We ran r2SCAN meta-GGA on Co2Sc3Ge3 (space group Cmcm) and found that its formation energy is -0.73 eV atom⁻¹.
We ran r2SCAN+rVV10 on Bi2SnGa2 (space group C2/m) and found that its formation energy is 0.15 eV atom⁻¹.
When BaCaMgP2 (space group Cmc21) is calculated with r2SCAN+rVV10, the net magnetic moment μ is 0.00 μ_B/atom.
In the lab, MgO (Fm-3m) shows a cohesive energy of 998.5 kJ/mol (standard enthalpy of atomization). We ran AFQMC on cohesion (with the RPA's size correction) on MgO and found that its AFQMC atomization energy per atom is 5.18 eV atom⁻¹ and its relative correlation contribution to the cohesive energy is 30.1 %.